DFT results

Task: estimate the RPBE//rev-vdW-DF2 result for the surface reaction SiH(CH3)2_ads → SiHCH3_ads + CH3_ads over W(110) (remark: not checked against measurements).
Answer: reaction energy E_rxn, non-interacting separate adsorbates -0.68 eV

Task: estimate the B2GP-PLYP-D3(BJ)//ωB97X-D3(BJ) result for the gas-phase dissociative electron attachment e⁻ + ZrCpCl2 → ZrCpCl⁻ + Cl (remark: not checked against measurements; a ground state's spin is unsure).
Answer: thermodynamic energy threshold E_thr at 0 K 4.45 eV

Task: estimate the r2SCAN meta-GGA result for an O vacancy filled by one H in amorphous InGaZnO4 (site-averaged) (remark: a learned potential made the glass; not checked against measurements).
Answer: reaction energy per H for filling the vacancy from H2 gas (negative = favorable), charge state 0 when empty and +1 when filled, Fermi level at the CBM -0.72 eV and reaction energy per H for filling the vacancy from H2 gas (negative = favorable), charge state +2 when empty and +1 when filled, Fermi level at the CBM -0.30 eV

Q: What does TASK on r2SCAN geometries give for InAs (F-43m) with O on 3.12% of the As sites (5.6×10²⁰ cm⁻³) (periodic array of neutral dopants, at the undoped r2SCAN+rVV10 lattice, no spin-orbit coupling) (remark: not checked against measurements; its carriers are neither clearly free nor bound; the conduction band edge is ill-defined)?
A: The change in energy on doping of the lowest level arising from the conduction band edge splitting is -0.607 eV, the unfolded spectral weight of the lowest component of the split conduction band minimum is 65 %, the ΔE of the second-lowest split CBM level (doped minus undoped) is 0.704 eV and the CB-edge spectral weight in the 2nd-lowest split level is 27 %.

Task: estimate the one-shot HSE06 on r2SCAN+rVV10 orbitals and geometries result for a free-standing (010) film of 6 cation layers cut from monoclinic (P21/c) Hf0.5Zr0.5O2 (Hf and Zr in alternate planes, with 1 H2O taken up on each face per 27 Å² cell) (remark: this method missed its lab check; sensitive to the arrangement of H; the k-mesh can miss a band edge).
Answer: ionisation energy from the bulk band edge (face with the higher vacuum level) 7.82 eV and ionisation energy from the bulk band edge (face with the lower vacuum level) 7.60 eV

Q: What does scalar-relativistic ωB97M-V give for the B–Mn pair (neutral atoms, isolated) (lowest-lying state found, measured from the free-atom dissociation limit) (remark: not checked against measurements)?
A: The V(r = 0.8 Å) is 51.83 eV, the V(r = 0.9 Å) is 29.86 eV, the V(r = 1 Å) is 16.87 eV, the V(r = 1.1 Å) is 9.370 eV, the V(r = 1.2 Å) is 4.983 eV and the V(r = 1.3 Å) is 2.432 eV.

Q: What does CCSD(T)//ωB97X-D3(BJ) give for formation of a rearranged CH2FCH⁺ ion via e⁻ + CH2FCH2 → CH2FCH⁺ + H + 2e⁻ in the gas phase (parent molecule: 2-fluoroethyl radical) (remark: not checked against measurements)?
A: The thermodynamic energy threshold E_thr at 0 K is 11.65 eV.

Task: estimate the ωB97M-V/C-PCM//B3LYP-D4 with no outer waters result for [Hf(OH)6]²⁻(aq) + C3H4O4(aq) ⇌ [Hf(C3H2O4)(OH)4]²⁻(aq) + 2 H2O (ligand, in any protonation state: malonate) (remark: not checked against measurements, and ωB97M-V/SMD's mean absolute error on binding constants is 8.1 log units).
Answer: log10 equilibrium constant (25 °C) 23.1